Simulation summary

With r2SCAN, we obtain for Sr2Au (Pnnm) a lattice parameter a of 7.252 Å, a cell length b of 7.589 Å, a c-axis length of 4.530 Å, a theoretical density of 4.958 g cm⁻³, an average nearest-neighbor distance of 3.124 Å and a shortest interatomic distance of 3.124 Å. Calculations on CV₂ (P3̄m1) with MS0 yield a density of states within about 0.4 eV of the Fermi energy of 0.491 states/eV per atom. Calculations on a (11-20) film of NiSn (about 14 Å thick, with Sb for the outermost Sn) with LDA yield a work function of 4.82 eV. With r2SCAN, we obtain for AuNiBi₂ (101̄0) (P3̄m1) (thickness t = 7.5 Å) a density of states within about 0.2 eV of the Fermi energy of 0.560 states/eV per atom.